Computed values

The cation-plane coherent twin interface on (111) in PbTe [#225] (with a periodicity of 30 Å) was studied in HSE06 on r2SCAN geometries (remark: not checked against measurements; a shift away from the gap comes only from the repetition), where its calculated band gap reduction equals 0.030 eV, its ΔE_VBM (E_VBM minus that of the perfect crystal) equals -0.035 eV and its E_CBM − E_CBM(perfect crystal) equals -0.065 eV.